{"formula": "copper mercury cobalt sulfide CuHgCo2S4", "sg": "P2/m", "xc": "PET-OMat-S (machine-learned potential)", "energy of mixing from HgCoS2 and CuCoS2 in the R-3m structure [meV/atom]": 21.15}